| compound | case | functional | remark | mean length of the bonds involved in the stretch [Å] |
|---|---|---|---|---|
| α-cristobalite SiO2(101) with 4.9 single silanols per nm² | band of the Si-O stretch of OH bonded to Si (mixed with the motion of the slab's own bonds; 2 modes per cell) at the reacting site after the step O-H* + Si(nPr)Cl3 → O-Si(nPr)Cl2* + HCl, 1.6 nm² cell | rev-vdW-DF2 | the product may have lower forms | 1.631 |